DFT results

Formula; Space group; Method; Transverse sound velocity v_t of the polycrystalline aggregate [km s⁻¹]; θ_D from elastic constants [K]
Ti₉In₂GaN₃; P-3m1; SevenNet-0 (machine-learned potential); 3.177; 434.4
IrNi6Cu2Ag3; Immm; PET-OMat-S (machine-learned potential); 2.279; 324.7
Lu₃ScHfN₄; Cm; PET-OMat-S (machine-learned potential); 3.224; 438.2
Pt₄Se₃S; Pm-3m; DFT (PBEsol); 1.636; 213.7
Ca4Zn4AsP3H4; Cm; PET-OMat-S (machine-learned potential); 3.433; 437.1
Ta₃NbC₅; Cm; PET-OMat-S (machine-learned potential); 3.864; 554.7
V₁₂Mo₂SiGe; Fm-3; PET-OMAD-S (machine-learned potential); 2.636; 373.8
Ta₆W₅Co; Immm; DFT (PBEsol); 2.446; 322.7
Sr₂SiGeS₆; Fm-3m; DFT (PBEsol); 3.091; 373.6
Sc₂NiPtSe₇; Imma; PET-OMat-S (machine-learned potential); 2.159; 258.7
calcium aluminum silicon nitride; P2₁; DFT (PBEsol); 5.338; 779.9
In₄SiCS₂; I-42m; r2SCAN meta-GGA; 2.546; 294.4